{"compound": "2H-MoSe2", "space_group": "P63/mmc", "system": "Gd on Mo's site", "method": "r2SCAN+rVV10", "remark": "this charge state isn't settled", "Bader charge of the Gd atom (defect charge 0) [e]": 1.57, "Bader charge of the Gd atom (defect charge -1) [e]": 1.55}